Simulation summary

At the r²SCAN level, Mg on Al's site next to interstitial H in wurtzite AlN in P63mc (net spin 1 μB at charge -1 and 0 μB at charge -2) (remark: one charge is never the lowest (negative U); the pair isn't bound at some charges; such barriers missed their lab check, and real ones can be far lower) shows a classical electron-capture energy barrier from the crossing of the configuration-coordinate curves, initial charge -1 of 0.18 eV, an electron capture barrier from Marcus theory (initial charge state -1) of 0.31 eV and a Marcus hole-capture barrier, q = -2 of 0.24 eV.

At the optB88-vdW//rev-vdW-DF2 level, SiHCH3/MoSi2(110) (tetragonal phase, Mo/Si-terminated) (remark: the same calculation in rev-vdW-DF2 missed its lab check) shows a formation energy taking CH4(g), SiH4(g) and H2(g) as reference states of -0.80 eV.